First-principles data

Mn3Zn3C (space group Pbcm, no. 57) / DFT (PBEsol) / compression modulus 149 GPa